Within LDA, ScZnInO4 (space group R3m) is found to have a computed band gap of 1.6 eV.

Within HSE06@PBE, Ga5AlP6 (space group P3m1) is found to have a computed min. direct gap of 2.141 eV.